tetragonal barium lead chloride BaPbCl4 (space group P4/mmm, no. 123) / rSCAN / formation energy: -2.14 eV per atom